First-principles data

## LiBTiO4 (space group I-4)
DFT (PBEsol) results
volume: 10.8 Å³/atom

## Cd2Hg3Te5 (space group R3m)
DFT (PBEsol) results
formation energy per atom: -0.24 eV atom⁻¹

## Ba2TiSnO6 (space group Fm-3m)
HSE06 hybrid DFT results
calculated minimum direct band gap: 4.535 eV

## SrLa (space group P-6m2)
DFT (PBEsol) results
remark: without LO-TO splitting
highest phonon wavenumber at q = 0 (without LO–TO splitting): 107 cm^-1

## OsSi4P4 (space group P1), -3% uniaxial strain along [010]
DFT (PBEsol) results
volume: 16.4 Å³/atom

## TaNiCuSi2 (space group I-4m2)
HSE06 hybrid DFT results
near-Fermi-level density of states (DOS, window half-width ≈ 0.2 eV): 0.158 states/eV per atom
VRH shear modulus G: 76.62 GPa
VRH Young's modulus: 203.9 GPa
C11: 264.4 GPa
C12: 184.4 GPa
C13: 153.3 GPa

## Sc6OsRu3Au2 (space group I4mm)
PET-OMAD-S (machine-learned potential) results
polycrystalline shear wave velocity: 2.418 km/s
θ_D from elastic constants: 314.7 K

## TiMn2S6 (space group P-3m1)
PBEsol+DMFT results
calculated electronic band gap: 0.00 eV